Simulation summary

| Compound | Space group | Method | Remark | Result |
|---|---|---|---|---|
| hexagonal Sn₃AgY₅ | P6₃/mcm | r2SCAN | - | sizes of spin moments (with spin-orbit coupling, Y) 0.16 μB; net spin moment (with spin-orbit coupling) 1.57 μB per formula unit |
| Mg5Rh2ZnIn2 | P4/mbm | r2SCAN | - | plasma frequency 4.73 eV; rms Fermi velocity 6.10 ×10⁵ m/s; resistivity times mean free path 15.1 ×10⁻¹⁶ Ω m²; lowest plasma frequency 3.48 eV; highest plasma frequency 6.55 eV; resistivity times mean free path along best axis 8.95 ×10⁻¹⁶ Ω m² |
| Y2PtAu3 | Pmm2 | r2SCAN | - | electrons per atom (filled shells, Y 4d) 2.0; band centre from the Fermi level (filled shells, Y 4d) -2.90 eV; electrons per atom (filled shells, Pt 5d) 9.1; band centre from the Fermi level (filled shells, Pt 5d) -2.94 eV; electrons per atom (filled shells, Au 5d) 9.7; band centre from the Fermi level (filled shells, Au 5d) -4.73 eV |
| tetragonal Ca₅SbP₂ | I4/mcm | r2SCAN+rVV10 | - | field gradient Vzz (Sb) -3.74 ×10²¹ V/m²; field gradient's asymmetry (Sb) 0.00; quadrupole coupling size (Sb) 49.1 MHz; highest NQR line (Sb) 14.7 MHz; field gradient Vzz (P) -1.78 ×10²¹ V/m²; field gradient's asymmetry (P) 0.19 |
| CuAuF6 | P21/c | r2SCAN+U | - | sizes of spin moments (with spin-orbit coupling, Cu) 0.75 μB; sizes of spin moments (with spin-orbit coupling, Au) 0.40 μB |
| La5Sn2As | I4/mcm | r2SCAN | - | theoretical band gap with spin-orbit coupling 0.00 eV |
| hexagonal Ga₄Pt₆La | P6̄m2 | r2SCAN | metallic, and in good metals electrons carry most of the heat | bulk over shear modulus 3.88; longitudinal sound speed 4.06 km/s; transverse sound speed 1.78 km/s; mean sound speed 2.01 km/s; Debye temperature 233 K; minimum lattice thermal conductivity 0.65 W/(m K) |
| hexagonal Ti₄N₃S | P6₃/mmc | r2SCAN | - | interband ε2 (0.5 eV) 67; interband ε2 (0.75 eV) 39; interband ε2 (1 eV) 68; interband ε2 (1.25 eV) 45; interband ε2 (1.5 eV) 33; interband ε2 (2 eV) 14 |